pristine monoclinic HfO2(-111), C atom (bonded to 3 C and Pt) of intact adsorbed Pt(MeCp)Me3, areal coverage of 0.76 per square nanometer by r2SCAN ΔSCF on r2SCAN+rVV10 geometries (remark: not checked against measurements) → core-level C 1s binding-energy shift (relative to C bonded to 3 C and Pt in gaseous Pt(MeCp)Me3) -0.04 eV, initial-state part of the C 1s shift (relative to C bonded to 3 C and Pt in gaseous Pt(MeCp)Me3) 0.83 eV, final-state (screening) part of the C 1s shift (relative to C bonded to 3 C and Pt in gaseous Pt(MeCp)Me3) -0.87 eV
Ir(111) (clean surface), C atom (in C2H6N; bonded to 3 H and N; one of 2 alike) of the adsorbed product of the step Ti(NMe2)4 → Ti(NMe2)3* + NMe2*, areal coverage of 0.98 per square nanometer by r2SCAN ΔSCF on r2SCAN+rVV10 geometries (remark: not checked against measurements; the product may have lower forms) → core-level C 1s binding-energy shift (relative to C bonded to 3 H and N in gaseous Ti(NMe2)4, a mean over 8 such atoms, after adding the adsorbate-free surface's work function) -0.21 eV, initial-state part of the C 1s shift (relative to C bonded to 3 H and N in gaseous Ti(NMe2)4, a mean over 8 such atoms, after adding the adsorbate-free surface's work function) 2.21 eV, final-state (screening) part of the C 1s shift (relative to C bonded to 3 H and N in gaseous Ti(NMe2)4, a mean over 8 such atoms, after adding the adsorbate-free surface's work function) -2.42 eV
bare AlN(10-10), C atom (in C6H16NSi; bonded to 3 H and C; C-C 1.54 Å; one of 3 alike) of reacted SiH3(NiPr2) (split into C6H16NSi (on Al and N) and H (on Al)), coverage 1.08 per nm² by HSE06 ΔSCF on r2SCAN+rVV10 geometries (remark: not checked against measurements; other products may be lower) → core-level C 1s binding-energy shift (relative to C bonded to 3 H and C in gaseous SiH3(NiPr2)) 0.05 eV
clean α-Al2O3(0001), C atom (bonded to 3 H and Si; one of 6 alike) of intact adsorbed SiMe3(NHSiMe3), areal coverage of 0.73 per square nanometer by r2SCAN ΔSCF on r2SCAN+rVV10 geometries (remark: not checked against measurements) → core-level C 1s binding-energy shift (relative to C bonded to 3 H and Si in gaseous SiMe3(NHSiMe3)) -0.33 eV, initial-state part of the C 1s shift (relative to C bonded to 3 H and Si in gaseous SiMe3(NHSiMe3)) 0.65 eV